First-principles data

| formula | system | functional | longest C–N bond in the adsorbed species [Å] | d(Ni–N) in the adsorbate [Å] |
|---|---|---|---|---|
| Ni(dmap)2 adsorbed on Ni/Si-terminated NiSi(111) precovered with 1.3 dmap per nm² | 1.54 nm² cell, dmap: 1-dimethylamino-2-propoxide | rev-vdW-DF2 | 1.50 | 2.06 |